* post-reaction complex in the gas-phase reaction of MoO2Br2 with Si(NH2)3 to give MoOBr2 and Si(O)(NH2)3, doublet; second reactant: a molecular model of a K centre, which is a threefold Si with an unpaired electron; surface modeled: silicon nitride: ωB97X-D3(BJ) S − ΣS(free reactants) at 298 K, 1 bar -195.0 J/(mol K), internuclear distance R(Mo–N) of the additional bond between the two reactant fragments 2.24 Å, Mayer bond order (MBO) of the additional Mo–N bond linking the reactants 0.50, net charge of the first reactant fragment from Hirshfeld population analysis -0.43 e, net unpaired spin population on the atoms from the first reactant 0.98
* the reactant complex of the gas-phase ligand exchange Hf(N(CH3)2)3Cp + AlCl3 → Hf(N(CH3)2)3Cl + AlCpCl2, singlet: ωB97X-D3(BJ) S − ΣS(free reactants) at 298 K, 1 bar -221.4 J/(mol K), internuclear distance R(N–Al) of the additional bond between the two reactant fragments 1.89 Å, Mayer bond order (MBO) of the additional N–Al bond linking the reactants 0.75, net charge of the first reactant fragment from Hirshfeld population analysis 0.19 e
* the reactant complex of the gas-phase ligand exchange Cu(acac)2 + Al(C2H5)3 → Cu(C2H5)(acac) + Al(C2H5)2(acac), doublet; acac: acetylacetonate: ωB97X-D3(BJ) S − ΣS(free reactants) at 298 K, 1 bar -199.1 J/(mol K), net charge of the first reactant fragment from Hirshfeld population analysis 0.35 e, net unpaired spin population on the atoms from the first reactant 1.00
* product complex of the gas-phase reaction Ru(C2H5)Cp(CO)2 + Si(OH)3(Si(OH)3) → Ru(Si(OH)3)Cp(CO)2 + Si(OH)3(CH2CH3), singlet; second reactant: a molecular model of an oxygen vacancy, which is an Si-Si bond; surface modeled: silica: ωB97X-D3(BJ) S − ΣS(free reactants) at 298 K, 1 bar -208.9 J/(mol K), net charge of the first reactant fragment from Hirshfeld population analysis 0.14 e
* reactant complex of the gas-phase abstraction Al(CH3CH(CH3)O)(CH3)2 + Cl → Al(CH3C(CH3)O)(CH3)2 + HCl, S = 1/2: ωB97X-D3(BJ) S − ΣS(free reactants) at 298 K, 1 bar -118.5 J/(mol K), internuclear distance R(Al–Cl) of the additional bond between the two reactant fragments 2.13 Å, Mayer bond order (MBO) of the additional Al–Cl bond linking the reactants 1.10, net charge of the first reactant fragment from Hirshfeld population analysis 0.25 e, net unpaired spin population on the atoms from the first reactant 0.97
* initial complex formed between Ti(NH2)3Br and NH3 in the gas phase before protolytic cleavage to Ti(NH2)4 and HBr, spin multiplicity 1: ωB97X-D3(BJ) S − ΣS(free reactants) at 298 K, 1 bar -135.8 J/(mol K), net charge of the first reactant fragment from Hirshfeld population analysis -0.23 e
* the reactant complex of the gas-phase reaction Mo(MeCp)(CO)(NO) + Si(NH2)(OSiH3)3 → MoH(NHSi(OSiH3)3)(MeCp)(CO)(NO), singlet; second reactant: a molecular model of an amino group on oxide; surface modeled: silicon oxynitride: ωB97X-D3(BJ) S − ΣS(free reactants) at 298 K, 1 bar -223.4 J/(mol K), internuclear distance R(Mo–Si) of the additional bond between the two reactant fragments 2.47 Å, Mayer bond order (MBO) of the additional Mo–Si bond linking the reactants 0.74, internuclear distance R(Mo–H) of the additional bond between the two reactant fragments 1.73 Å, Mayer bond order (MBO) of the additional Mo–H bond linking the reactants 0.60, net charge of the first reactant fragment from Hirshfeld population analysis 0.20 e
* reactant complex of the gas-phase ligand exchange PtH(CH3)2Cp + AlH3 → PtH2(CH3)Cp + AlH2(CH3), spin multiplicity 1: ωB97X-D3(BJ) S − ΣS(free reactants) at 298 K, 1 bar -155.8 J/(mol K), internuclear distance R(Pt–Al) of the additional bond between the two reactant fragments 2.79 Å, Mayer bond order (MBO) of the additional Pt–Al bond linking the reactants 0.30, internuclear distance R(H–Al) of the additional bond between the two reactant fragments 2.03 Å, Mayer bond order (MBO) of the additional H–Al bond linking the reactants 0.18, net charge of the first reactant fragment from Hirshfeld population analysis 0.34 e
* complex of MoBr3I with AlBrI2 formed when MoBr4 and AlI3 exchange ligands in the gas phase, 2S+1 = 3: ωB97X-D3(BJ) S − ΣS(free reactants) at 298 K, 1 bar -170.2 J/(mol K), internuclear distance R(Br–Al) of the additional bond between the two reactant fragments 2.43 Å, Mayer bond order (MBO) of the additional Br–Al bond linking the reactants 0.61, net charge of the first reactant fragment from Hirshfeld population analysis 0.07 e, net unpaired spin population on the atoms from the first reactant 1.92
* reactant complex of the gas-phase oxidative addition Ru(dmbd)(CO)2 + HBr → RuH(dmbd)Br(CO)2, singlet; dmbd: 2,3-dimethylbutadiene: ωB97X-D3(BJ) S − ΣS(free reactants) at 298 K, 1 bar -140.1 J/(mol K), net charge of the first reactant fragment from Hirshfeld population analysis -0.18 e
* complex of Mo(C2H5)2Cl2 with Zn(C2H5)Cl formed when Mo(C2H5)Cl3 and Zn(C2H5)2 exchange ligands in the gas phase, 2S+1 = 3: ωB97X-D3(BJ) S − ΣS(free reactants) at 298 K, 1 bar -219.5 J/(mol K), internuclear distance R(Mo–C) of the additional bond between the two reactant fragments 2.43 Å, Mayer bond order (MBO) of the additional Mo–C bond linking the reactants 0.28, internuclear distance R(Mo–H) of the additional bond between the two reactant fragments 2.00 Å, Mayer bond order (MBO) of the additional Mo–H bond linking the reactants 0.22, internuclear distance R(Cl–Zn) of the additional bond between the two reactant fragments 2.34 Å
* intermediate in the gas-phase exchange of ligands between TiHBr3 and BH3 to give TiH2Br2 and BH2Br, singlet, with both the reactant and the product bonds: ωB97X-D3(BJ) S − ΣS(free reactants) at 298 K, 1 bar -152.9 J/(mol K), internuclear distance R(Ti–B) of the additional bond between the two reactant fragments 2.22 Å, Mayer bond order (MBO) of the additional Ti–B bond linking the reactants 0.47, internuclear distance R(Ti–H) of the additional bond between the two reactant fragments 1.98 Å, Mayer bond order (MBO) of the additional Ti–H bond linking the reactants 0.24, net charge of the first reactant fragment from Hirshfeld population analysis 0.08 e
* the product complex of the gas-phase ligand exchange Sc(Me-amd)Cp2 + SiH2Cl2 → ScCp2Cl + SiH2ClN(C(CH3)(NCH3))(CH3), singlet; Me-amd: N,N'-dimethylacetamidinate: ωB97X-D3(BJ) S − ΣS(free reactants) at 298 K, 1 bar -210.9 J/(mol K), net charge of the first reactant fragment from Hirshfeld population analysis 0.23 e
* intermediate of the gas-phase reaction Ru(C2H5)Cp(CO)2 + C6H5OH → Ru(OC6H5)Cp(CO)2 + C2H6, singlet, in which the incoming O or N is bound to a CO's carbon; second reactant: a molecular model of a phenolic hydroxyl; surface modeled: an oxidised carbon mask, or a resist: ωB97X-D3(BJ) S − ΣS(free reactants) at 298 K, 1 bar -177.8 J/(mol K), internuclear distance R(Ru–H) of the additional bond between the two reactant fragments 1.89 Å, Mayer bond order (MBO) of the additional Ru–H bond linking the reactants 0.17, internuclear distance R(C–O) of the additional bond between the two reactant fragments 1.41 Å, Mayer bond order (MBO) of the additional C–O bond linking the reactants 0.82, net charge of the first reactant fragment from Hirshfeld population analysis 0.06 e
* product complex of the gas-phase ligand exchange BHCl2 + BH3 → BH2Cl + BH2Cl, spin multiplicity 1: ωB97X-D3(BJ) S − ΣS(free reactants) at 298 K, 1 bar -156.0 J/(mol K), B-B bond length, additional bond between the reaction partners 1.77 Å, MBO(B–B) for the extra bond between the two reactants 0.31, internuclear distance R(B–H) of the additional bond between the two reactant fragments 1.33 Å, Mayer bond order (MBO) of the additional B–H bond linking the reactants 0.48, net charge of the first reactant fragment from Hirshfeld population analysis -0.05 e
* the reactant complex of the gas-phase protolysis GaF3 + H2O2 → Ga(OOH)F2 + HF, singlet: ωB97X-D3(BJ) S − ΣS(free reactants) at 298 K, 1 bar -146.9 J/(mol K), net charge of the first reactant fragment from Hirshfeld population analysis -0.21 e